Simulation summary

optB86b-vdW run on heterobilayer with MoS2 on top of polar CuGaP2Se6, 2×2 MoS2 on the Cu-free side of a 1×1 polar layer, the latter strained to match with its dipole pointing away from the interface (remark: not checked against measurements) finished: valence band maximum relative to the vacuum above = -5.872 eV, conduction band minimum relative to the vacuum above = -4.964 eV
r2SCAN run on an SnS-type monolayer of SnSe, at +2% strain along the zigzag axis with the other axis held, relaxed from a polar start (remark: not checked against measurements) finished: valence band maximum relative to the vacuum above = -4.851 eV, conduction band minimum relative to the vacuum above = -3.214 eV
optB86b-vdW run on 5-layer stack of WSe2 in AbA BcB CaC AbA CaC stacking, sites labeled bottom to top, uppercase for anions and lowercase for cations (remark: not checked against measurements) finished: valence band maximum relative to the vacuum above = -5.040 eV, conduction band minimum relative to the vacuum above = -3.979 eV
r2SCAN+rVV10 run on two-layer HfSe2 with antiparallel alignment and atomic planes ordered AbC AcB from bottom to top, sites labeled bottom to top, uppercase for anions and lowercase for cations (remark: not checked against measurements) finished: valence band maximum relative to the vacuum above (at Γ) = -5.837 eV, share of the valence band maximum on layer 1 from the bottom = 78 %, share of the valence band maximum on layer 2 from the bottom = 22 %, conduction band minimum relative to the vacuum above (at M) = -4.971 eV, share of the conduction band minimum on layer 1 from the bottom = 2 %, share of the conduction band minimum on layer 2 from the bottom = 98 %